NiCu2Si (space group I-4m2), neutral Cu-on-Ni antisite, 32-atom cell, from the pure elements / r2SCAN meta-GGA / defect formation energy: 0.52 eV
ordered Sb2AsTe0.5S1.5 (space group Cm) / r2SCAN+D3(BJ) / cell volume per atom: 26.0 A^3/atom
Pd2AgGa, (110) thin film, ~8 Å thick, outermost Ag replaced by Li / HSE06 hybrid DFT (remark: doubtful) / electron work function: 4.21 eV
Ta2BP (space group P63/mmc), neutral Ta monovacancy (VTa), cell size N_atoms = 32 / HSE03 / density of states within about 0.4 eV of the Fermi energy: 0.279 states/eV per atom